Q: What does r2SCAN+rVV10 give for C7H19Cl2CuN3 (P-1)?
A: The number of electrons in occupied 2p states per N atom is 3.8, the VBM-referenced center of mass of the occupied N 2p partial DOS is -5.79 eV, the number of electrons in occupied 1s states per H atom is 0.6, the VBM-referenced center of mass of the occupied H 1s partial DOS is -5.82 eV, the number of electrons in occupied 3d states per Cu atom is 9.4 and the VBM-referenced center of mass of the occupied Cu 3d partial DOS is -2.12 eV.